Q: What does DFT (PBEsol) give for In$_{2}$Al$_{2}$PBi$_{3}$ (Pmm2) (-2.4% equibiaxial strain in (010))?
A: The mean atomic volume is 30.5 Å³ per atom.